Calculated properties

We ran TASK on r2SCAN geometries on sulfur-doped BAs (F-43m) with a dopant concentration of 5.7×10²⁰ atoms/cm³ (1.56% of the arsenic replaced) (periodic dopants in charge state q = 0, undoped lattice parameters from r2SCAN, w/o SOC) (remark: the same calculation in HSE06 missed its lab check) and found that its height of the Fermi level above the valence band top is 1.725 eV, its electron optical mass is 0.330 m_e and its unscreened plasma frequency is 1.54 eV. When the band of the bend of OH bonded to two Hf (mixed with the symmetric Hf-O stretch of OH bonded to two Hf; the 6th highest in wavenumber of 6 such; 2 modes per cell) on amorphous HfO2 with 6.7 OH per nm² (1.2 nm² cell) is calculated with PBEsol (remark: not checked against measurements; one small patch, and a learned potential made the glass; less sure, as it couples to atoms that were held), the IR intensity per cell with the field normal to the surface is 11 km/mol. When CH3CH(CH3)NC(CH3)NC(CH3)CH3* → CH3CH(CH2)NC(CH3)NC(CH3)CH3* + H* on the Al-terminated NiAl(100) surface is calculated with harmonic transition-state theory on r2SCAN+rVV10//rev-vdW-DF2 (remark: the same calculation in rev-vdW-DF2 missed its lab check on barriers), the log10(k_1/s⁻¹), forward step, T = 200 °C is 1.8, the log10(k_1/s⁻¹), forward step, T = 300 °C is 3.5, the log10(k_1/s⁻¹), forward step, T = 400 °C is 4.7, the log10 of the reverse reaction rate per site in s⁻¹ at unit coverages and 300 °C is -2.6 and the base-10 logarithm of the reactive sticking coefficient at 300 °C is 0.0. We ran ωB97M-V//ωB97X-D3(BJ) on the protonolysis reaction SiH3N(CH3)2(g) + PH3(g) → CH3N(CH3)SiH2PH2(g) + H2(g) and found that its molar reaction enthalpy Δ_rH at T = 298 K is -10.2 kJ mol⁻¹, its reaction Gibbs energy Δ_rG at 100 °C and 1 bar is 3.3 kJ mol⁻¹, its reaction Gibbs energy Δ_rG at 200 °C and 1 bar is 6.7 kJ mol⁻¹, its reaction Gibbs energy Δ_rG at 300 °C and 1 bar is 9.8 kJ mol⁻¹ and its reaction Gibbs energy Δ_rG at 400 °C and 1 bar is 12.6 kJ mol⁻¹. We ran transition-state theory with Eckart tunneling on PW6B95-D3(BJ)//ωB97X-D3(BJ) on the gas-phase protolysis Ru(CH2CHCH2)2(cod) + HI → Ru(CH2CHCH2)(cod)I + CH3CHCH2 (cod: 1,5-cyclooctadiene) (remark: the same calculation in ωB97M-V missed its lab check on rates) and found that its log10(k_∞/cm³ molecule⁻¹ s⁻¹) at 100 °C is -18.2, its log10(k_∞/cm³ molecule⁻¹ s⁻¹) at 200 °C is -17.3, its log10(k_∞/cm³ molecule⁻¹ s⁻¹) at 300 °C is -16.6 and its log10(k_∞/cm³ molecule⁻¹ s⁻¹) at 400 °C is -16.2. When the band of the N-H stretch of hydrogen-bonded NH2 bonded to Hf and Si (one mode per cell) at the reacting site after the step N-H* + HfI4 → N-HfI3* + HI on (0001) face of beta-Si3N4 carrying 6.0 NH2 sites and 6.0 NH sites per nm² (simulation cell of 1.5 nm²) is calculated with PBEsol (remark: such values missed their lab check in r2SCAN+rVV10; the product may have lower forms), the harmonic normal-mode frequency is 2997 cm-1. When diffusion of the pair of substitutional Ru and a vacancy on Ti sites along the (011) twin boundary in C54 TiSi2 (conventional cell with a the shortest and c the longest edge) is calculated with r²SCAN (remark: not checked against measurements; a path might leave an antisite behind), the barrier height for diffusive migration along [100] is 4.38 eV, the migration barrier along the easiest direction, referenced to bulk is -0.10 eV and the migration barrier in the easiest direction minus the bulk's, plus the segregation energy is -0.48 eV. When the reaction Ti-O + NH3 → Ti-NH2 + H-O of one molecule with one Ti-O bond in amorphous TiSi2O6 (at one 1.82 Å bond picked for a low transition state, with the attacked Ti bonded to 6 O, and the leaving O to 1 Si and 1 Ti at an angle of 140° to the bond) is calculated with PBE0-D3(BJ) on r2SCAN+rVV10 geometries (remark: a learned potential made the glass; the attacked bond doesn't fully break), the computed gamma-point energy gap of the simulation cell at the TS geometry is 5.42 eV and the computed supercell band gap at Γ in the product state is 5.54 eV. When the V_Al–P complex in TiAl3 [No. 139] (lowest-energy Al site, P coordinated by 4 Ti and 8 Al, vacancy formation energy included, P referenced to P2 gas and Al to the pure element) is calculated with PBEsol on rescaled r2SCAN geometries (remark: not checked against measurements), the solution energy E_sol excluding zero-point energy is -1.84 eV and the energy of solution corrected for zero-point vibrations using r2SCAN frequencies is -1.82 eV. When Bi on C's site in MoC [P-6m2] is calculated with PBEsol on r2SCAN geometries (remark: not checked against measurements), the solution energy of Bi relative to bulk Bi and diamond is 9.84 eV. We ran r2SCAN+rVV10 on lithium and hafnium co-doped GaN, hexagonal BN-like polymorph with planarity enforced, 2.08% and 4.17% of cation sites respectively (cell and ions relaxed to zero stress, single Ga45Hf2LiN48 SQS cell) (remark: not checked against measurements) and found that its energy above the wurtzite phase is 414.1 meV per formula unit. When an O atom (bonded to 1 In and 2 Ga; 3.44 Å from the defect) at an O vacancy holding one H (charge -1; as H on metal; the missing O was bonded to 3 Ga; nearest metals Ga at 1.7 Å, Ga at 1.7 Å, Ga at 1.7 Å, Ga at 3.5 Å and Ga at 3.7 Å) in In-Ga-Zn oxide (amorphous, 1:4:1 metal atomic ratio) is calculated with r²SCAN (remark: such values missed their lab check; a learned potential made the glass; metals trap two of the electrons, and in HSE06 such forms are almost never as stable as charge +1), the ¹⁷O quadrupolar coupling constant C_Q is 5.14 MHz and the EFG asymmetry parameter η is 0.31. We ran binary-encounter-Bethe (BEB) theory on G0W0 levels//ωB97X-D3(BJ) on gaseous SiMe3(O2CH) (name: (formato)trimethylsilane) (remark: not checked against measurements) and found that its total electron impact ionisation cross-section at 12 eV is 0.226 Å², its total electron impact ionisation cross-section at 15 eV is 1.56 Å², its total electron impact ionisation cross-section at 20 eV is 5.44 Å², its total electron impact ionisation cross-section at 30 eV is 11.3 Å², its total electron impact ionisation cross-section at 50 eV is 16.3 Å² and its total electron impact ionisation cross-section at 70 eV is 17.5 Å². When a chlorine–hydrogen defect pair (Cl_C–H_i) in 4H-SiC [No. 186] (C(h) site, total magnetization 1 μ_B (q = +1) and 0 μ_B (q = 0), metastable structure at q = +1) is calculated with HSE06 (remark: such barriers missed their lab check, and real ones can be far lower), the classical thermal barrier for electron capture from the 1D configuration-coordinate model, starting charge state +1 is 0.13 eV and the Marcus barrier height for electron trapping at the defect with charge +1 is 0.03 eV. We ran r2SCAN ΔSCF on r2SCAN+rVV10 geometries on an N atom (bonded to 2 C and Ta; one of 3 alike) of intact adsorbed Ta(NMe2)5 on bare monoclinic-phase ZrO2 (-111) substrate (adsorbed at a surface density of 0.75 × 10¹⁴ per cm²) (remark: not checked against measurements; partly dissociated, with a bond stretched by over 18%) and found that its N 1s binding energy shift with respect to N bonded to 2 C and Ta in gaseous pentakis(dimethylamido)tantalum, average of 5 such atoms is 0.24 eV, its initial-state N 1s binding energy shift vs. N bonded to 2 C and Ta in gas-phase Ta(NMe2)5, mean of 5 such atoms is 1.27 eV and its final-state contribution to the N 1s core-level shift vs. N bonded to 2 C and Ta in gas-phase Ta(NMe2)5, averaged over 5 such atoms is -1.03 eV. When an O atom (bonded to 1 In and 2 Ga at 1.79 to 2.12 Å) in non-crystalline In-Ga oxide of metal composition In:Ga = 1:2 (quenched structure 7, no defects) is calculated with r²SCAN (remark: such values missed their lab check; a learned potential made the glass), the ¹⁷O quadrupolar coupling constant C_Q is 4.98 MHz and the EFG asymmetry parameter η is 0.21. We ran r²SCAN on Ti diffusion along the (21-31) twin boundary in hcp Ru (remark: this method missed its lab check) and found that its energy barrier for migration along [-12-1-3] of the pair formed by Ti on a Ru site and a Ru vacancy is 2.05 eV and its migration barrier of the pair of substitutional Ti and a vacancy on Ru sites (in the plane, perpendicular to [-12-1-3]) is 2.09 eV. When the reaction Si-O + HCl → Si-Cl + H-O of one molecule with one Si-O bond in Si40O40N18C10H14 model of amorphous SiOCN with 11 at.% hydrogen (molecule alongside, prior to cleavage of one 1.62 Å bond selected for a low saddle-point energy, between the attacked Si (bonded to 3 O, 1 N) and the leaving O (bonded to 2 Si, bond angle 111°)) is calculated with r2SCAN+rVV10 (remark: the glass is a bond-switching model), the distance between the attacked Si and the leaving O is 1.61 Å, the distance between the attacked Si and the Cl of the molecule is 3.44 Å, the distance between the Cl of the molecule and the transferred H is 1.39 Å and the O···H distance (leaving atom to transferred atom) is 4.35 Å. We ran HSE06 on a hydrogen–oxygen defect pair (H_i–O_i) in bixbyite Y2O3 (charge 0, spin 1/2, about C1 symmetry, nucleus: Y with 6 O at 2.25 to 2.30 Å, 4.18 Å from the atom with the most spin) (remark: this charge is never the stable one) and found that its net spin within the atom's Voronoi cell is 0.004 electrons, its site-projected net spin of p character (PAW sphere) is 0.007 electrons, its d-projected spin magnetization within the atom's PAW sphere is 0.004 electrons and its f component of the site's PAW-sphere spin magnetisation is 0.002 electrons. When the reaction W((CH3)3CN)2(N(CH3)2)2(g) + 2 SiCl4(g) + 5 H2(g) → WSi2(s) + 2 CH3C(CH2)CH3(g) + 2 CH3NCH2(g) + 8 HCl(g) + 2 NH3(g) is calculated with ωB97M-V with measured sublimation enthalpies and rev-vdW-DF2's formation energy of the solid (remark: this method missed its lab check), the ΔH_rxn(298 K) is 6.81 eV. When Au on Si's site next to interstitial Cr in diamond cubic Si [Fd-3m] (in its lowest form at each charge) is calculated with r²SCAN (remark: the spin is unsure), the min eig(P_ij), elastic dipole tensor, q = +1, E_F − E_VBM = 0 (positive for expansion) is 4.5 eV, the elastic dipole P_mid (intermediate eigenvalue, positive for outward expansion of the crystal), charge +1, E_F = VBM is 4.5 eV and the largest elastic dipole eigenvalue at charge +1, Fermi energy at the valence-band maximum (positive if the lattice expands) is 8.1 eV. We ran HSE06 ΔSCF on r2SCAN+rVV10 geometries on a Co atom (in CoHS; bonded to S, and to 2 O of the surface) of the adsorbed product of the step O-Co(C5H5)* + H2S → O-Co(SH)* + CpH (earlier: CoCp2 binds at O-H and loses Cp as CpH) on hydroxylated α-cristobalite SiO2(101) (single silanols, 4.9 OH/nm²) (adsorbed at a surface density of 0.61 × 10¹⁴ per cm²) (remark: its lab check passed, but had no case like this; its calibration, in a metal, may not carry over; the product may have lower forms; less sure, as electrons probably drifted into a level that the hole pulls down; about the mean of a spin-split line; functionals disagree widely; less sure for a transition metal in a compound) and found that its Co 2p3/2 BE (vs. E_vac of the adsorbate-free surface, one-point calibration to experiment) is 787.96 eV. We ran r2SCAN+rVV10 on a shorted capacitor of polar (Pca21) ZrO2 (001) between Ti-ended TiN(111) electrodes (8 cation planes thick, rock-salt TiN strained to fit the film, abrupt single-domain model, polarization counted from cubic fluorite, with 1/2 H added for each outermost cation at its top interface, polarized away from the top interface, at the interface that the polarization points away from) (remark: not checked against measurements) and found that its signed distance from the film's outermost cation plane to its outermost oxygen atom (outward positive) is 1.63 Å. We ran PBEsol ΔSCF on HSE06 geometries on an N atom (bonded to 1 H at 1.02 Å and 2 Si at 1.71 to 1.76 Å; 3.2 Å from the defect's centre; 0.2 Å into the amorphous Si3N4 from the interface) at interstitial H (charge +1; 0.9 Å into the amorphous Si3N4 from the interface) in a stack of Si3N4/Si(001) interface (remark: atoms' shifts narrowly missed their lab check; one small model of the interface; a bond of the stack has broken) and found that its N 1s chemical shift from the average binding energy in the bulk-like region of the amorphous Si3N4 in the absence of the defect is 0.14 eV, its nitrogen 1s chemical shift excluding final-state screening, referred to the average photoemission line inside the amorphous Si3N4 film without the defect is 0.36 eV and its core-hole screening part of the nitrogen 1s XPS peak shift from the mean position inside the defect-free amorphous Si3N4 layer is -0.22 eV.